Computed values

We ran B2GP-PLYP-D3(BJ)//ωB97X-D3(BJ) on the gas-phase dissociative ionization e⁻ + AlH2Ph → AlH2⁺ + Ph + 2 e⁻ (remark: not checked against measurements) and found that its minimum energy thermochemically required for the reaction at 0 K is 11.07 eV.